First-principles data

r²SCAN+U+rVV10 gives the rubidium vanadium bromide Rb3VBr6 (space group P21/c) an effective mass of electrons of 34.00 m₀.

DFT (r2SCAN) gives FNbO7Ta2 (space group Cmmm) a bulk-to-shear modulus ratio of 2.01, a speed of longitudinal sound waves of 7.52 km s⁻¹, a shear sound velocity of 4.12 km s⁻¹, a mean acoustic wave velocity of 4.59 km s⁻¹, a T_Debye of 596 K and a theoretical minimum κ_L of 1.7 W/m·K.

DFT (r2SCAN) gives the yttrium cobalt tin germanide YCo4Sn4Ge2 (space group I-42m) a magnitude of the Co spin magnetic moment with spin-orbit coupling of 0.38 μB and a spin contribution to the total magnetic moment with SOC of 1.32 μB per formula unit.

DFT (r2SCAN) predicts that intermetallic Ta2RhAl3 (space group P63/mmc) has a CIE L* of 75, a CIELAB a* of 2, a yellowness (b*) of -1 and a metric chroma C*_ab of 2.

r²SCAN+rVV10 predicts that CoTe (space group P4/nmm) has a calculated E_g of 0.00 eV.

r²SCAN+U shifted to the HSE06 gap predicts that the barium zinc molybdenum fluoride BaZnMoF7 (space group P21/c) has a n_∞ of 1.61, an electronic dielectric constant of 2.59, a RI at 589 nm of 1.62, a long-wavelength Δn of 0.011, a birefringence at a wavelength of 589 nm of 0.012 and an Abbe number of 63.

r²SCAN+rVV10 gives intermetallic PuAuBi2 (space group P4/nmm) an intraband plasma frequency of 3.14 eV, a root-mean-square Fermi velocity of 4.12 ×10⁵ m/s, an interconnect figure of merit ρλ of 24.0 ×10⁻¹⁶ Ω m², a lowest plasma frequency ω_p of 1.53 eV, an ω_p,max of 3.68 eV and a ρ × λ (best axis) of 18.2 ×10⁻¹⁶ Ω m².

DFT (r2SCAN) predicts that ordered Hf0.2Zr0.8Ru (space group P4/mmm) has a V/N of 17.2 Å3/atom.

DFT (r2SCAN) predicts that the 99Ru Mössbauer parameters of intermetallic Ca2RuZn6 (space group P-3m1) has a δ(Ru) relative to metallic Ru of -0.39 mm/s, a signed quadrupole coupling constant (QCC) of Ru of 0.09 mm/s, a ruthenium electric field gradient (V_zz) of 1.15 ×10²¹ V/m² and an EFG asymmetry parameter η at the Ru site of 0.00.

r²SCAN+rVV10 predicts that Br2ClPbRb (space group I4/mcm) has a VB1–VB2 splitting of 1.59 eV.

DFT (r2SCAN) predicts that intermetallic Sr2Au4In3Bi (space group P-4m2) has a formation energy of -0.57 eV per atom.

hybrid DFT (HSE06) predicts that the rubidium barium oxide Rb2BaO2 (space group P-3m1) has a calculated E_g (direct) of 2.83 eV and a calculated E_gap with SO coupling of 2.40 eV.

DFT (r2SCAN) predicts that intermetallic CaMgAu2Al2 (space group P-3m1) has a volume-normalized absorption cross section of a small nanosphere in water (400–700 nm) of 20 μm²/μm³ and a volume-normalized absorption cross section of a small nanosphere in water (700–1350 nm) of 3.2 μm²/μm³.

DFT (r2SCAN) predicts that intermetallic Ba6SrMg5 (space group Immm) has a ρλ along the worst axis of 53.5 ×10⁻¹⁶ Ω m².

DFT (r2SCAN) gives the silver zinc fluoride Ag5ZnF8 (space group I-4) a V/N of 13.0 Å3/atom.

DFT (r2SCAN) predicts that Nb2CoSi2 (space group Immm) (remark: metallic, and in good metals electrons carry most of the heat) has a κ_el at 300 K from the Wiedemann–Franz relation of 25 W/m·K, a bulk-to-shear modulus ratio of 1.57, a speed of longitudinal sound waves of 7.48 km s⁻¹, a shear sound velocity of 4.39 km s⁻¹, a mean acoustic wave velocity of 4.87 km s⁻¹, a T_Debye of 601 K and a theoretical minimum κ_L of 1.6 W/m·K.